Calculated properties

Task: estimate the optB88-vdW//rev-vdW-DF2 result for the elementary step MoO$_2$I$_2$* → MoOI$_2$* + O* on NH-covered Mo(321) with 12.6 preadsorbed NH per nm² (simulation cell of 1.11 nm² in the surface plane) (remark: the same calculation in rev-vdW-DF2 missed its lab check on clean surfaces' barriers; the barrier may be too high, as the path starts above the reactants' lowest state; the layer rearranges into a higher form than its reference, and a lower one may exist).
Answer: energy of the transition state relative to the gas-phase reactant -3.04 eV and energy of the transition state less that on the clean surface, both relative to the gas 3.71 eV

Task: estimate the RPBE//rev-vdW-DF2 result for the reaction Rh(hfac)(CO)2* → Rh(CO)2* + hfac* on Rh(111) precovered with 5.7 CO per nm² (1.57 nm² cell, hfac: hexafluoroacetylacetonate) (remark: the barrier may be too high, as the path starts above the reactants' lowest state).
Answer: energy of the transition state relative to the gas-phase reactant 2.53 eV and energy of the transition state less that on the clean surface, both relative to the gas 2.06 eV

Task: estimate the r2SCAN+rVV10//rev-vdW-DF2 result for the reaction Ru(cymene)(chd)* → Ru(cyclo[C(C(CH3)2)CHCHC(CH3)CHCH])(chd)* + H* on Ru(0001) precovered with 5.7 CO per nm² (1.59 nm² cell, chd: 1,3-cyclohexadiene, cymene: p-cymene) (remark: the same calculation in rev-vdW-DF2 missed its lab check on clean surfaces' barriers; any barrier to entering the layer is left out).
Answer: energy of the transition state relative to the gas-phase reactant -2.01 eV

Task: estimate the rev-vdW-DF2 result for the reaction Ir(hfac)(CO)2* → Ir(CO)2* + hfac* on Ir(111) precovered with 4.3 C2H5 per nm² (1.61 nm² cell, hfac: hexafluoroacetylacetonate) (remark: this method missed its lab check on clean surfaces' barriers; the barrier may be too high, as the path starts above the reactants' lowest state; any barrier to entering the layer is left out).
Answer: energy of the transition state relative to the gas-phase reactant 0.28 eV